Calculated properties

| Crystal | Space group | Functional | Result |
|---|---|---|---|
| CsV2O5 | Pmmn | r²SCAN | E_form -2.58 eV/atom |
| SrSnCl4 | Pmc21 | HSE06 | calculated direct band gap 4.27 eV |